Calculated properties

Compound	Symmetry	System	Method	Result
MoWN	No. 160	at a pressure of 3 GPa	DFT-PBEsol	a 2.867 Å; length of lattice vector c 14.87 Å; volumetric mass density 13.83 g/cm3; average nearest-neighbour interatomic distance 2.136 Å; minimum distance from Mo to its nearest neighbors 2.135 Å; longest Mo–X distance (X = first-shell neighbor) 2.135 Å
ordered Ga0.5Sc0.5N	No. 156	-	DFT-PBEsol	a 3.095 Å; length of lattice vector c 14.86 Å; volumetric mass density 5.764 g/cm3; average nearest-neighbour interatomic distance 2.163 Å